First-principles data

- Rb2NiFeO4 (I-4): DFT (PBE) magnetic moment per atom 0.25 μB per atom
- FeCo2ZnC (C2/m): DFT (r2SCAN) (remark: the magnetic order is undecided) magnetic moment per atom 0.00 μB per atom
- CsSnF3 (R3m): r2SCAN+rVV10 magnetic moment per atom 0.00 μB per atom
- Cs5GdS4 (P42/nmc): DFT (PBE) magnetic moment per atom 0.70 μB per atom
- Bi2NbO5Cl (P4mm): r2SCAN+rVV10 magnetic moment per atom 0.00 μB per atom
- Ca2LaAg2 (P4/mbm): DFT (r2SCAN) magnetic moment per atom 0.00 μB per atom
- NaSr4As2Te (I4/mcm): DFT (PBE) magnetic moment per atom 0.12 μB per atom
- ZrTiGa (P63/mmc): DFT (r2SCAN) magnetic moment per atom 0.00 μB per atom
- RbFeO(SO4) (Pna21): DFT (r2SCAN) magnetic moment per atom 0.00 μB per atom
- RbV2HSe2 (P4/mmm): hybrid DFT (HSE06) magnetic moment per atom 0.00 μB per atom
- Si2B2O7 (Cm): hybrid DFT (HSE06) magnetic moment per atom 0.00 μB per atom
- Li2Ti2WOF14 (I41/a): r2SCAN+rVV10 magnetic moment per atom 0.00 μB per atom